## MgCu4Sn intermetallic (No. 216)
r²SCAN results
solar-weighted absorptance of a planar surface: 33 %
localised surface plasmon Q factor (−ε_1/ε_2) for 555 nm light: 0.77
reflectance at 555 nm: 73 %
visible light transmission (VLT) at 10 nm film thickness: 14 %
polarization-dependent reflectance difference (555 nm): 0 points
intermediate-to-maximum principal plasma frequency ratio: 1

## inverse perovskite La3SnN
GGA-PBEsol results
room-temperature resistivity: 40 micro-ohm cm